formula & case & method & remark & result \\
\hline
gas-phase proton-transfer reaction WO$_{2}$Cl$_{2}$ + PH$_{3}$ → WO$_{2}$(PH$_{2}$)Cl + HCl & - & CCSD(T)//ωB97X-D3(BJ) & the same calculation in ωB97M-V missed its lab check on transition metals' reaction enthalpies & reaction enthalpy ΔH$_{r}$ (298 K) 79.6 kJ mol⁻¹ \\
the gas-phase ligand exchange Ru(C2H5)Cp(CO)2 + SiH(CH3)3 → RuHCp(CO)2 + Si(CH2CH3)(CH3)3 & - & r2SCAN-D4//ωB97X-D3(BJ) & not checked against measurements & reaction enthalpy ΔH$_{r}$ (298 K) -64.5 kJ mol⁻¹ \\
the gas-phase reaction MoH2Cp2 + Si(NH2)(OSiH3)3 → MoH(NH2)Cp2 + SiH(OSiH3)3 & second reactant: a molecular model of an amino group on oxide; surface modeled: silicon oxynitride & PW6B95-D3(BJ)//ωB97X-D3(BJ) & not checked against measurements & reaction enthalpy ΔH$_{r}$ (298 K) 132.9 kJ mol⁻¹ \\
metathesis reaction YCl$_{3}$ + SiH$_{2}$I$_{2}$ → YCl$_{2}$I + SiH$_{2}$ClI in the gas phase & - & ωB97M-V//ωB97X-D3(BJ) & not checked against measurements & reaction enthalpy ΔH$_{r}$ (298 K) -6.2 kJ mol⁻¹; reaction Gibbs energy Δ$_{r}$G at 100 °C and 1 bar -11.0 kJ mol⁻¹; reaction Gibbs energy Δ$_{r}$G at 200 °C and 1 bar -12.3 kJ mol⁻¹; reaction Gibbs energy Δ$_{r}$G at 300 °C and 1 bar -13.6 kJ mol⁻¹; reaction Gibbs energy Δ$_{r}$G at 400 °C and 1 bar -14.8 kJ mol⁻¹ \\
gas-phase proton-transfer reaction Mo(CH$_{2}$CHCH$_{2}$)$_{4}$ + CH$_{3}$OH → Mo(CH$_{2}$CHCH$_{2}$)$_{3}$(CH$_{3}$O) + CH$_{3}$CHCH$_{2}$ & - & r2SCAN-D4//ωB97X-D3(BJ) & the same calculation in ωB97M-V missed its lab check on transition metals' reaction enthalpies & reaction enthalpy ΔH$_{r}$ (298 K) -31.6 kJ mol⁻¹ \\
metathesis reaction TaHBr$_{4}$ + BH$_{3}$ → TaH$_{2}$Br$_{3}$ + BH$_{2}$Br in the gas phase & - & r2SCAN-D4//ωB97X-D3(BJ) & not checked against measurements & reaction enthalpy ΔH$_{r}$ (298 K) 53.8 kJ mol⁻¹ \\
the gas-phase protolysis Ti(CH3O)3I + CH3OH → Ti(CH3O)4 + HI & - & CCSD(T)//ωB97X-D3(BJ) & the same calculation in ωB97M-V missed its lab check on transition metals' reaction enthalpies & reaction enthalpy ΔH$_{r}$ (298 K) 30.0 kJ mol⁻¹ \\
gas-phase reaction of RhH(CO)$_{3}$ with GeH$_{4}$ giving the oxidative-addition product RhH$_{2}$(GeH$_{3}$)(CO)$_{3}$ & - & PW6B95-D3(BJ)//ωB97X-D3(BJ) & the same calculation in ωB97M-V missed its lab check on transition metals' reaction enthalpies & reaction enthalpy ΔH$_{r}$ (298 K) -46.4 kJ mol⁻¹ \\
gas-phase abstraction Ru(CH3)Cp(CO)2 + Cl → Ru(CH2)Cp(CO)2 + HCl & - & PW6B95-D3(BJ)//ωB97X-D3(BJ) & the same calculation in ωB97M-V missed its lab check on transition metals' reaction enthalpies & reaction enthalpy ΔH$_{r}$ (298 K) -15.5 kJ mol⁻¹ \\
gas-phase proton-transfer reaction MoHCl$_{4}$ + H$_{2}$ → MoH$_{2}$Cl$_{3}$ + HCl & - & CCSD(T)//ωB97X-D3(BJ) & the same calculation in ωB97M-V missed its lab check on transition metals' reaction enthalpies & reaction enthalpy ΔH$_{r}$ (298 K) 31.2 kJ mol⁻¹ \\
the gas-phase protolysis WCl5 + CH3CH2OH → W(CH3CH2O)Cl4 + HCl & - & PW6B95-D3(BJ)//ωB97X-D3(BJ) & the same calculation in ωB97M-V missed its lab check on transition metals' reaction enthalpies; strong spin-orbit coupling is left out & reaction enthalpy ΔH$_{r}$ (298 K) -46.7 kJ mol⁻¹ \\
gas-phase proton-transfer reaction VCl$_{4}$ + H$_{2}$O$_{2}$ → V(OOH)Cl$_{3}$ + HCl & - & r2SCAN-D4//ωB97X-D3(BJ) & the same calculation in ωB97M-V missed its lab check on transition metals' reaction enthalpies & reaction enthalpy ΔH$_{r}$ (298 K) -25.9 kJ mol⁻¹ \\
gas-phase abstraction reaction of RhH(PF$_{3}$)$_{4}$ with CH$_{3}$ to give Rh(PF$_{3}$)$_{4}$ and CH$_{4}$ & - & PBE0-D3(BJ)//ωB97X-D3(BJ) & the same calculation in ωB97M-V missed its lab check on transition metals' reaction enthalpies & reaction enthalpy ΔH$_{r}$ (298 K) -117.5 kJ mol⁻¹ \\
gas-phase proton-transfer reaction ZrH$_{3}$Cl + H$_{2}$ → ZrH$_{4}$ + HCl & - & PW6B95-D3(BJ)//ωB97X-D3(BJ) & the same calculation in ωB97M-V missed its lab check on transition metals' reaction enthalpies & reaction enthalpy ΔH$_{r}$ (298 K) 215.5 kJ mol⁻¹ \\
gas-phase abstraction by Br from Al(CH$_{3}$CH(CH$_{3}$)O)(CH$_{3}$)$_{2}$, giving Al(CH$_{3}$CH(CH$_{2}$)O)(CH$_{3}$)$_{2}$ + HBr & - & PBE0-D3(BJ)//ωB97X-D3(BJ) & - & reaction enthalpy ΔH$_{r}$ (298 K) 56.7 kJ mol⁻¹ \\
gas-phase abstraction by O from Al(CH$_{3}$CH(CH$_{3}$)O)(CH$_{3}$)$_{2}$, giving Al(CH$_{3}$C(CH$_{3}$)O)(CH$_{3}$)$_{2}$ + OH & - & PBE0-D3(BJ)//ωB97X-D3(BJ) & - & reaction enthalpy ΔH$_{r}$ (298 K) -55.9 kJ mol⁻¹ \\
exchange reaction PtCl2(CO)2(g) + GeH4(g) → PtHCl(CO)2(g) + GeH3Cl(g) & - & PW6B95-D3(BJ)//ωB97X-D3(BJ) & not checked against measurements & reaction enthalpy ΔH$_{r}$ (298 K) -41.6 kJ mol⁻¹ \\
gas-phase reaction Si(OCH3)3(CH2CH2CH3) + cyclo[NHSiH2NHSiH2] → Si(OCH3)2(CH2CH2CH3)(NHSiH2NHSiH2OCH3) & second reactant: a molecular model of a silazane ring of two Si; surface modeled: silicon nitride & r2SCAN-D4//ωB97X-D3(BJ) & not checked against measurements; a structure keeps a stray imaginary mode & reaction enthalpy ΔH$_{r}$ (298 K) -115.9 kJ mol⁻¹ \\
gas-phase reaction of MoBr$_{4}$ with CH$_{3}$OH giving the oxidative-addition product MoH(CH$_{3}$O)Br$_{4}$ & - & PBE0-D3(BJ)//ωB97X-D3(BJ) & the same calculation in ωB97M-V missed its lab check on transition metals' reaction enthalpies & reaction enthalpy ΔH$_{r}$ (298 K) 101.9 kJ mol⁻¹ \\
gas-phase oxidative addition Rh(hfac)(CO)$_{2}$ + H$_{2}$O → RhH(hfac)(OH)(CO)$_{2}$ & hfac: hexafluoroacetylacetonate & ωB97M-V//ωB97X-D3(BJ) & this method missed its lab check on transition metals' reaction enthalpies & reaction enthalpy ΔH$_{r}$ (298 K) 108.1 kJ mol⁻¹; reaction Gibbs energy Δ$_{r}$G at 100 °C and 1 bar 161.9 kJ mol⁻¹; reaction Gibbs energy Δ$_{r}$G at 200 °C and 1 bar 176.4 kJ mol⁻¹; reaction Gibbs energy Δ$_{r}$G at 300 °C and 1 bar 190.8 kJ mol⁻¹; reaction Gibbs energy Δ$_{r}$G at 400 °C and 1 bar 204.9 kJ mol⁻¹ \\
metathesis reaction Hf(CH$_{3}$O)$_{4}$ + Zn(C$_{2}$H$_{5}$)$_{2}$ → Hf(C$_{2}$H$_{5}$)(CH$_{3}$O)$_{3}$ + Zn(C$_{2}$H$_{5}$)(CH$_{3}$O) in the gas phase & - & PW6B95-D3(BJ)//ωB97X-D3(BJ) & not checked against measurements & reaction enthalpy ΔH$_{r}$ (298 K) 107.7 kJ mol⁻¹ \\
gas-phase ligand exchange Zr(N(CH3)2)4 + Zn(C2H5)2 → Zr(N(CH3)2)3(C2H5) + Zn(N(CH3)2)(C2H5) & - & r2SCAN-D4//ωB97X-D3(BJ) & not checked against measurements & reaction enthalpy ΔH$_{r}$ (298 K) 69.5 kJ mol⁻¹ \\
gas-phase silylation reaction YCl$_{3}$ + SiH$_{2}$Cl$_{2}$ → Y(SiHCl$_{2}$)Cl$_{2}$ + HCl & - & PW6B95-D3(BJ)//ωB97X-D3(BJ) & not checked against measurements; a species has a lower isomer; an atom bridges the metal and another atom in the product & reaction enthalpy ΔH$_{r}$ (298 K) 149.5 kJ mol⁻¹ \\